Crystal & Symmetry & Method & Inverse screening length μ [Å⁻¹] \\
\hline
zinc disulfide & P4̄2₁m & a fit to the RPA's screening (on r²SCAN's bands) & 1.27 \\
Cd₂OF₂ & P3̄m1 & a fit to the RPA's screening (on r²SCAN's bands) & 1.42 \\
rock salt sodium chloride & - & a fit to the RPA's screening (on r²SCAN's bands) & 1.25 \\
MgPbI₄ & P2/m & a fit to the RPA's screening (on r²SCAN's bands) & 1.13 \\
RbCs₃H₄ & Im3̄m & a fit to the RPA's screening (on r²SCAN's bands) & 1.16 \\
Mg₂PbI₆ & P3̄m1 & a fit to the RPA's screening (on r²SCAN's bands) & 1.15 \\
lithium aluminum disulfide & P1 & a fit to the RPA's screening (on r²SCAN's bands) & 1.22 \\
Ca₅Sb₃F & Pnma & a fit to the RPA's screening (on r²SCAN's bands) & 1.16 \\